DFT results

crystal & symmetry & case & functional & remark & result \\
\hline
Lu$_{2}$Pt & Pnma, No. 62 & (010) face, 4.6 Å thick film & HSE06 & doubtful: it includes the strain energy of another functional's geometry & surface energy per unit area 0.8 J/m2 \\
La$_{8}$Sn$_{5}$P & I$\bar{4}$, No. 82 & - & PBEsol & - & N(E) within ~0.4 eV of E$_{F}$ 0.742 states/eV per atom \\
NaFeO6I & P312 & (11-20) surface, 5.0 Å film & PBEsol+U & - & magnetic moment 0.4 Bohr magnetons per atom \\
La$_{2}$Pd$_{4}$BiSb$_{3}$ & P$\bar{4}$m2, No. 115 & Au at the Pd position (site 2 of 3), 1 out of 16 & r2SCAN & - & energy of substitution 0.7 eV \\